With HISS, we obtain for neutral nickel on the zinc site in hexagonal BaNi<sub>3</sub>Zn<sub>2</sub> (P6/mmm) (supercell size: 36 atoms) a density of states within about 0.4 eV of the Fermi level of 0.289 states/eV per atom. With r2SCAN+rVV10, we obtain for a neutral Se-on-S antisite in TaPtSSe3 (P3m1) (24-atom cell) a density of states within about 0.4 eV of the Fermi level of 0.324 states/eV per atom. With revTPSS, we obtain for cubic zinc peroxide (ZnO<sub>2</sub>) (Fm-3m) a density of states within about 0.4 eV of the Fermi level of 1.120 states/eV per atom. With r2SCAN meta-GGA, we obtain for scandium incorporated on the manganese sublattice in D019 Mn<sub>3</sub>Ge (1 out of 18) a density of states within about 0.4 eV of the Fermi level of 0.783 states/eV per atom, a spin polarisation near the Fermi level of -30.55 %, a net spin moment of the cell of 54.26 μB and a largest spin moment on one atom of 3.442 μB. Calculations on gold incorporated on the nickel sublattice (next to 9 Ni and 3 Pt) in monoclinic Pt<sub>3</sub>Ni<sub>5</sub> (C2/m) (1 out of 15) with r2SCAN meta-GGA yield a density of states within about 0.4 eV of the Fermi level of 0.856 states/eV per atom, a spin polarisation near the Fermi level of -55.43 %, a net spin moment of the cell of 14.58 μB and a largest spin moment on one atom of 1.005 μB. Calculations on a neutral oxygen interstitial defect in orthorhombic TaNb<sub>2</sub>WSe<sub>8</sub> (Pmm2) (supercell size: 24 atoms) with r2SCAN+D3(BJ) (remark: doubtful: the cells may differ in a second way, such as a distortion that only some of them made, so their differences needn't come from the stated change) yield a density of states within about 0.4 eV of the Fermi level of 0.391 states/eV per atom. With r2SCAN meta-GGA, we obtain for aluminum incorporated on the arsenic sublattice (site 2 of 3) in tetragonal La<sub>2</sub>Co<sub>3</sub>CuAs<sub>4</sub> (P-4m2) (dopant: Al, 12.5%) a density of states within about 0.4 eV of the Fermi level of 0.488 states/eV per atom, a spin polarisation near the Fermi level of -7.43 %, a net spin moment of the cell of 2.724 μB and a largest spin moment on one atom of 1.676 μB. With r2SCAN meta-GGA, we obtain for orthorhombic V<sub>6</sub>CrOs<sub>5</sub> (Immm) a density of states within about 0.4 eV of the Fermi level of 0.988 states/eV per atom, a shear modulus (Hill average) of 142.2 GPa, a Young's modulus (Hill average) of 368.6 GPa, a Poisson's ratio (Hill average) of 0.296, a longitudinal speed of sound in a polycrystal of 6.005 km/s and a transverse speed of sound in a polycrystal of 3.232 km/s. Calculations on HfSnSe4 (P-1) with vdW-DF-C09 yield a density of states within about 0.4 eV of the Fermi level of 0.346 states/eV per atom. With DFT-LDA, we obtain for orthorhombic TaNbCo (Fmmm) a density of states within about 0.4 eV of the Fermi level of 0.985 states/eV per atom. Calculations on a neutral vacant oxygen site in tetragonal LaCu<sub>2</sub>O<sub>4</sub> (I4<sub>1</sub>/a) (supercell size: 28 atoms) with DFT (PBEsol) yield a density of states within about 0.4 eV of the Fermi level of 0.398 states/eV per atom, a spin polarisation near the Fermi level of 13.86 %, a net spin moment of the cell of 1.777 μB and a largest spin moment on one atom of 0.291 μB. With HSEsol, we obtain for zinc incorporated on the indium sublattice in hexagonal ScZrIn (P6<sub>3</sub>/mmc) (1 out of 12) (remark: doubtful: the cells may differ in a second way, such as a distortion that only some of them made, so their differences needn't come from the stated change) a density of states within about 0.4 eV of the Fermi level of 0.768 states/eV per atom. With DFT (PBEsol), we obtain for tellurium incorporated on the titanium sublattice in orthorhombic CaTi<sub>2</sub>O<sub>4</sub> (Cmcm) (1 out of 12) a density of states within about 0.4 eV of the Fermi level of 0.372 states/eV per atom. Calculations on SrAuAg (Pnma) with HSE06 hybrid DFT (remark: doubtful) yield a density of states within about 0.4 eV of the Fermi level of 0.324 states/eV per atom. Calculations on a neutral vacant hafnium site (next to 6 N) in trigonal HfNbCN (P3m1) (supercell size: 32 atoms) with LAK yield a density of states within about 0.4 eV of the Fermi level of 0.305 states/eV per atom. Calculations on palladium incorporated on the cobalt sublattice (site 4 of 4) in rhombohedral ordered CoGe<sub>0.625</sub>Si<sub>0.375</sub> (R3) (1 out of 16) with DFT-LDA yield a density of states within about 0.4 eV of the Fermi level of 0.399 states/eV per atom.